First-principles data

wurtzite AlN [P63mc], Ta on Al's site, charge +1, spin 1/2, about Cs symmetry, nucleus: Al with 4 N at 1.86 to 1.93 Å, 2.99 Å from the atom with the most spin, mean of 2 alike by r²SCAN on HSE06 geometries => ²⁷Al nuclear quadrupole coupling constant (NQCC) 7.09 MHz, integrated spin magnetization in the atom's Voronoi volume 0.009 electrons
α-Al$_{2}$O$_{3}$, chromium-on-aluminum substitution (Cr$_{\mathrm{Al}}$), charge -1, spin 2, about C1 symmetry, nucleus: Al with 6 O at 1.86 to 1.99 Å, 3.46 Å from the atom with the most spin by PBEsol on HSE06 geometries => ²⁷Al nuclear quadrupole coupling constant (NQCC) -3.98 MHz, integrated spin magnetization in the atom's Voronoi volume 0.004 electrons